First-principles data

We ran r2SCANh, with faces that a learned potential relaxed and DFT didn't on thoreaulite (Ta<sub>2</sub>SnO<sub>6</sub>) and found that its E<sub>form</sub> of a 5 nm particle from MLFF-relaxed slabs not re-relaxed in DFT is -2.645 eV/atom.

When Ni<sub>3</sub>Ca<sub>2</sub>O<sub>8</sub> (R-3m, no. 166) is calculated with r2SCAN+U+rVV10, with faces that a learned potential relaxed and DFT didn't, the E<sub>form</sub> of a 5 nm particle from MLFF-relaxed slabs not re-relaxed in DFT is -1.427 eV/atom.

We ran r2SCAN+U, with faces that a learned potential relaxed and DFT didn't on LaCu3Fe4O12 (Im-3) and found that its E<sub>form</sub> of a 5 nm particle from MLFF-relaxed slabs not re-relaxed in DFT is -1.509 eV/atom.

We ran r2SCAN+rVV10, with faces that a learned potential relaxed and DFT didn't on SrMg4Te5 (P213) and found that its E<sub>form</sub> of a 5 nm particle from MLFF-relaxed slabs not re-relaxed in DFT is -1.040 eV/atom.

When RuRbF<sub>4</sub> (Amm2, no. 38) is calculated with r2SCAN, with faces that a learned potential relaxed and DFT didn't, the E<sub>form</sub> of a 5 nm particle from MLFF-relaxed slabs not re-relaxed in DFT is -2.230 eV/atom.

When Na2BaGeTe4 (I-42m) is calculated with PBEsol, with faces that a learned potential relaxed and DFT didn't, the E<sub>form</sub> of a 5 nm particle from MLFF-relaxed slabs not re-relaxed in DFT is -0.696 eV/atom.

When Hf (P-62m, no. 189) is calculated with r2SCAN, with faces that a learned potential relaxed and DFT didn't, the E<sub>form</sub> of a 5 nm particle from MLFF-relaxed slabs not re-relaxed in DFT is 0.416 eV/atom.

We ran r2SCAN+rVV10, with faces that a learned potential relaxed and DFT didn't on BiSn<sub>2</sub>Ga (I-42d, no. 122) (face: (0 0 1)) and found that its E<sub>form</sub> of a 5 nm particle from MLFF-relaxed slabs not re-relaxed in DFT is 0.206 eV/atom.

When V<sub>5</sub>As<sub>4</sub> (I4/m, no. 87) is calculated with r2SCAN, with faces that a learned potential relaxed and DFT didn't, the E<sub>form</sub> of a 5 nm particle from MLFF-relaxed slabs not re-relaxed in DFT is -0.416 eV/atom.

We ran r2SCAN+rVV10, with faces that a learned potential relaxed and DFT didn't on La3Mg2Si3 (P63/mcm) (face: (0 0 1)) and found that its E<sub>form</sub> of a 5 nm particle from MLFF-relaxed slabs not re-relaxed in DFT is -0.313 eV/atom.

We ran r2SCAN+rVV10, with faces that a learned potential relaxed and DFT didn't on CaHf8Sn7S24 (Pm) and found that its E<sub>form</sub> of a 5 nm particle from MLFF-relaxed slabs not re-relaxed in DFT is -1.306 eV/atom.

We ran r2SCAN+rVV10, with faces that a learned potential relaxed and DFT didn't on Sn<sub>3</sub>Au<sub>3</sub>Li<sub>5</sub>Na (P3m1, no. 156) and found that its E<sub>form</sub> of a 5 nm particle from MLFF-relaxed slabs not re-relaxed in DFT is -0.402 eV/atom.

We ran r2SCAN+rVV10, with faces that a learned potential relaxed and DFT didn't on MoTa<sub>2</sub>As (P4/nmm, no. 129) and found that its E<sub>form</sub> of a 5 nm particle from MLFF-relaxed slabs not re-relaxed in DFT is -0.129 eV/atom.

When V<sub>2</sub>ScO<sub>4</sub> (I4<sub>1</sub>/amd, no. 141) is calculated with r2SCAN, with faces that a learned potential relaxed and DFT didn't, the E<sub>form</sub> of a 5 nm particle from MLFF-relaxed slabs not re-relaxed in DFT is -2.820 eV/atom.

When In<sub>2</sub>Ti<sub>4</sub>C<sub>3</sub> (P-3m1, no. 164) is calculated with r2SCAN, with faces that a learned potential relaxed and DFT didn't, the E<sub>form</sub> of a 5 nm particle from MLFF-relaxed slabs not re-relaxed in DFT is -0.602 eV/atom.

We ran r2SCAN+rVV10, with faces that a learned potential relaxed and DFT didn't on Ba<sub>5</sub>NaAs<sub>2</sub>O (I4/mcm, no. 140) (face: (0 0 1)) and found that its E<sub>form</sub> of a 5 nm particle from MLFF-relaxed slabs not re-relaxed in DFT is -1.193 eV/atom.

When CuYO<sub>2</sub> (P6<sub>3</sub>/mmc, no. 194) (face: (1 0 12)) is calculated with r2SCAN+U, with faces that a learned potential relaxed and DFT didn't, the E<sub>form</sub> of a 5 nm particle from MLFF-relaxed slabs not re-relaxed in DFT is -2.523 eV/atom.

When scheelite-type LuVO4 (I41/a) is calculated with r2SCAN, with faces that a learned potential relaxed and DFT didn't, the E<sub>form</sub> of a 5 nm particle from MLFF-relaxed slabs not re-relaxed in DFT is -3.128 eV/atom.

When Hg<sub>9</sub>Rh<sub>12</sub>Ru<sub>3</sub>Pr<sub>4</sub>B<sub>8</sub> (C2/m, no. 12) is calculated with r2SCAN, with faces that a learned potential relaxed and DFT didn't, the E<sub>form</sub> of a 5 nm particle from MLFF-relaxed slabs not re-relaxed in DFT is -0.317 eV/atom.

When garnet-type Cr<sub>2</sub>Sr<sub>3</sub>Ge<sub>3</sub>O<sub>12</sub> is calculated with r2SCAN+rVV10, with faces that a learned potential relaxed and DFT didn't, the E<sub>form</sub> of a 5 nm particle from MLFF-relaxed slabs not re-relaxed in DFT is -2.411 eV/atom.

When Ni<sub>2</sub>Ti<sub>3</sub>Si (Fd-3m, no. 227) is calculated with PBEsol, with faces that a learned potential relaxed and DFT didn't, the E<sub>form</sub> of a 5 nm particle from MLFF-relaxed slabs not re-relaxed in DFT is -0.353 eV/atom.

When LiRe2Al5 (P4/mmm) (face: (0 0 1)) is calculated with r2SCAN, with faces that a learned potential relaxed and DFT didn't, the E<sub>form</sub> of a 5 nm particle from MLFF-relaxed slabs not re-relaxed in DFT is 0.017 eV/atom.

We ran r2SCAN, with faces that a learned potential relaxed and DFT didn't on ordered Ba<sub>0.5</sub>Sr<sub>0.5</sub>PtO<sub>3</sub> (P2<sub>1</sub>/m, no. 11) and found that its E<sub>form</sub> of a 5 nm particle from MLFF-relaxed slabs not re-relaxed in DFT is -1.601 eV/atom.

We ran r2SCAN+rVV10, with faces that a learned potential relaxed and DFT didn't on CaGe<sub>2</sub>As<sub>2</sub> (R-3m, no. 166) and found that its E<sub>form</sub> of a 5 nm particle from MLFF-relaxed slabs not re-relaxed in DFT is -0.386 eV/atom.